DFT results

SnSiO4 (No. 5); rSCAN; formation energy -2.25 eV per atom
Cs6Cl5Br (No. 65); MS2 (remark: doubtful: it includes the strain energy of another functional's geometry); formation energy -2.04 eV per atom
alpha-gallium germanium telluride, atomically thin sheet, layer count 1; DFT-LDA (remark: doubtful: it includes the strain energy of another functional's geometry); formation energy -0.17 eV per atom
Sn3S2Se4 (No. 12), atomically thin sheet, layer count 1; PBE+D3(BJ); formation energy -0.33 eV per atom